{"compound": "Cd1 Pb1 Se1 Te1", "space_group": "P4/nmm, no. 129", "system": "at 4 GPa", "method": "MACE-MPA-0 (machine-learned potential)", "volume [Å³ per atom]": 28}